Computed values

- Ag2TiSnS4 in Pmn21: r²SCAN + spin-orbit coupling valence spin splitting 0.00 meV, conduction spin splitting 10 meV, conduction spin splitting coefficient α 0.26 eV Å
- Tl3OF in No. 11: r²SCAN+rVV10 field gradient Vzz (O) -1.97 ×10²¹ V/m², field gradient's asymmetry (O) 0.85, quadrupole coupling size (O) 1.22 MHz, highest NQR line (O) 0.330 MHz, field gradient Vzz (F) 2.08 ×10²¹ V/m², field gradient's asymmetry (F) 0.24
- Mn4NiAuN2 in No. 187: r2SCAN field gradient Vzz (Ni) -3.50 ×10²¹ V/m², field gradient's asymmetry (Ni) 0.92, quadrupole coupling size (Ni) 13.7 MHz, highest NQR line (Ni) 7.75 MHz, field gradient Vzz (N) -0.97 ×10²¹ V/m², field gradient's asymmetry (N) 0.29
- Mg2GaSi in No. 38: r2SCAN mean Bader basin volume (Mg) 6.8 Å³, mean Bader basin volume (Ga) 30.1 Å³, mean Bader basin volume (Si) 33.0 Å³
- TbCo9Si4 in No. 140: r2SCAN interband ε2 (3 eV) 12, interband ε2 (5 eV) 9.1
- FeAlH3 in No. 63: HSE06 calculated band gap 1.2 eV
- Y6C2ON2 in C2/m: r2SCAN reflectance (450 nm) 25 %, reflectance (550 nm) 29 %, reflectance (633 nm) 31 %, reflectance (650 nm) 31 %
- ZrCoAs in Pnma: r2SCAN elastic constant (C44) 102 GPa, elastic constant (C55) 102 GPa, elastic constant (C66) 115 GPa
- Cs5AuI4 in No. 87: r²SCAN + spin-orbit coupling valence spin splitting 0.00 meV, valence spin splitting coefficient α 0.00 eV Å, conduction spin splitting 0.00 meV, conduction spin splitting coefficient α 0.00 eV Å
- RuRhPt2 in No. 119: r2SCAN electrons per atom (filled shells, Ru 4d) 7.2, band centre from the Fermi level (filled shells, Ru 4d) -2.89 eV, electrons per atom (filled shells, Rh 4d) 8.2, band centre from the Fermi level (filled shells, Rh 4d) -3.05 eV, electrons per atom (filled shells, Pt 5d) 8.8, band centre from the Fermi level (filled shells, Pt 5d) -3.98 eV
- Sr2MnGeSe5 in No. 36: r²SCAN+rVV10 (remark: metallic, and in good metals electrons carry most of the heat) bulk over shear modulus 1.92, longitudinal sound speed 3.83 km/s, transverse sound speed 2.12 km/s, mean sound speed 2.37 km/s, Debye temperature 238 K, minimum lattice thermal conductivity 0.52 W/(m K)
- Lu2ThS3 in No. 164: HSE06 calculated band gap with spin-orbit coupling 0.00 eV
- double perovskite Ba2CoReO6: r²SCAN+U field gradient Vzz (Ba) -1.96 ×10²¹ V/m², field gradient's asymmetry (Ba) 0.00, quadrupole coupling size (Ba) 11.2 MHz, highest NQR line (Ba) 5.60 MHz, field gradient Vzz (Co) 8.82 ×10²¹ V/m², field gradient's asymmetry (Co) 0.00
- CaZnGe in No. 194: r2SCAN mean interband ε2 from 800 to 2500 nm 12
- Sr3Au2Sn3 in Cmcm: r2SCAN reflectance (450 nm) 53 %, reflectance (550 nm) 49 %, reflectance (633 nm) 49 %, reflectance (650 nm) 49 %
- Ba2Pd3PtSn4 in No. 115: r2SCAN resistivity times mean free path along worst axis 45.1 ×10⁻¹⁶ Ω m²
- YHfAu6 in Pmm2: r2SCAN plasma frequency 4.22 eV, rms Fermi velocity 6.09 ×10⁵ m/s, resistivity times mean free path 18.2 ×10⁻¹⁶ Ω m², lowest plasma frequency 3.95 eV, highest plasma frequency 4.72 eV, resistivity times mean free path along best axis 14.9 ×10⁻¹⁶ Ω m²
- Ti2AuC in No. 166: r2SCAN resistivity times mean free path along worst axis 24.0 ×10⁻¹⁶ Ω m²
- RaNH in No. 107: r²SCAN shifted to the HSE06 gap calculated onset above band gap 0.59 eV, onset of direct absorption at 10 per μm 3.79 eV, direct absorption at 589 nm 0.00 per μm, efficiency of an ideal solar cell 0.5 μm thick by direct absorption 9.5 %
- ZnNi9O10 in P-1: r²SCAN+U bulk modulus 211 GPa
- CaLa11 in No. 191: r2SCAN bulk modulus 24 GPa
- Pd2IrTe6 in No. 162: r²SCAN+rVV10 electrons per atom (filled shells, Pd 4d) 9.1, band centre from the Fermi level (filled shells, Pd 4d) -3.76 eV, electrons per atom (filled shells, Ir 5d) 8.1, band centre from the Fermi level (filled shells, Ir 5d) -2.98 eV, electrons per atom (filled shells, Te 5s) 1.9, band centre from the Fermi level (filled shells, Te 5s) -11.66 eV
- Bi2NiUO8 in No. 65: r²SCAN+U states at the Fermi level per eV per atom of its element (Bi 6s) 0.21, states at the Fermi level per eV per atom of its element (Bi 6p) 0.008, states at the Fermi level per eV per atom of its element (Ni 3d) 0.017, states at the Fermi level per eV per atom of its element (U 6d) 0.028, states at the Fermi level per eV per atom of its element (U 5f) 0.31, states at the Fermi level per eV per atom of its element (O 2p) 0.12
- La2HgGe2 in No. 127: r2SCAN quadrupole coupling size (Ge) 57.8 MHz, highest NQR line (Ge) 9.64 MHz
- Y6GeSi2Te3 in No. 12: r²SCAN+rVV10 states at the Fermi level 0.11 per eV per atom
- yavapaiite-type BaGe(PO4)2: r2SCAN formation energy -2.6 eV per atom
- Ba(XeF2)5(AsF6)2 in No. 69: r²SCAN shifted to the HSE06 gap refractive index at 589 nm (along a) 1.47, refractive index at 589 nm (along b) 1.70, refractive index at 589 nm (along c) 1.57
- BaPt in P63/mmc: r2SCAN states at the Fermi level per eV per atom of its element (Ba 5d) 0.28, states at the Fermi level per eV per atom of its element (Pt 5d) 0.058
- SrPt4Ga2 in No. 136: r2SCAN formation energy -0.8 eV per atom
- Sr2AuAl6Si4 in No. 166: r2SCAN interband ε2 (0.5 eV) 8.0, interband ε2 (0.75 eV) 11, interband ε2 (1 eV) 7.8, interband ε2 (1.25 eV) 9.0, interband ε2 (1.5 eV) 10, interband ε2 (2 eV) 11
- C4H3BrN2 in No. 14: r²SCAN+rVV10 calculated band gap 3.3 eV
- Y2B5 in No. 15: r2SCAN interband ε2 (3 eV) 9.4, interband ε2 (5 eV) 7.2